First-principles data

With r²SCAN, we obtain for chalcopyrite BeSiAs$_2$ (I$\bar{4}$2d) a volume per atom of 19.0 Å³ per atom.